DFT results

When Sc2ZrRh4Zn [R-3m] is calculated with r²SCAN, the bulk modulus is 165 GPa.
When La₈Sb₅Si [I-4] is calculated with r²SCAN+rVV10, the bulk modulus is 59 GPa.